Simulation summary

Ca2SbBr (space group R-3m) | HSE06 hybrid DFT | calculated energy gap 1.5 eV